Calculated properties

formula	symmetry	theory	result
Ba-Ni-Au compound Ba2NiAu	Amm2	DFT (r2SCAN)	average Ba Bader charge 1.10 e; average Ni Bader charge -0.87 e; average Au Bader charge -1.34 e
Ba2ScIrO6	Fm-3m	DFT (r2SCAN)	5d-projected local density of states at the Fermi level per eV per barium atom 0.050; 3d-projected local density of states at the Fermi level per eV per scandium atom 0.097; 5d-projected local density of states at the Fermi level per eV per iridium atom 1.48; 2p-projected local density of states at the Fermi level per eV per oxygen atom 0.18
BaNiScSe3	C2/m	hybrid DFT (HSE06)	theoretical E_g (direct) 0.97 eV
zirconium sulfide (ZrS)	P4/nmm	DFT (r2SCAN)	electric field gradient V_zz at Zr 3.66 ×10²¹ V/m²; η_Q(Zr) 0.00; unsigned quadrupole coupling constant (QCC) of Zr 15.6 MHz; highest pure quadrupole resonance frequency of zirconium 4.67 MHz; electric field gradient V_zz at S 1.79 ×10²¹ V/m²; η_Q(S) 0.00
CoPdTeO6	P-31c	hybrid DFT (HSE06)	theoretical E_g (direct) 2.99 eV; theoretical E_g^SOC 2.93 eV
cobalt iridium telluride (Co3IrTe8)	C2/m	r2SCAN+rVV10	ε′(633 nm) 3.3; imaginary part of the dielectric constant at a wavelength of 633 nm 20
FeV5(PO4)6	P1	r2SCAN+U	closest P–O contact distance 1.50 Å; closest Fe–O contact distance 1.90 Å; closest V–O contact distance 1.91 Å
Ca-Y-Au compound CaYAu4	Amm2	DFT (r2SCAN)	Drude plasma energy ħΩ_p 4.49 eV; √⟨v_F²⟩ 5.74 ×10⁵ m/s; figure of merit ρ_0λ 15.5 ×10⁻¹⁶ Ω m²; minimum unscreened plasma frequency 4.06 eV; Drude plasma energy (maximum over directions) 4.89 eV; resistivity scaling figure of merit ρλ for the best axis 11.6 ×10⁻¹⁶ Ω m²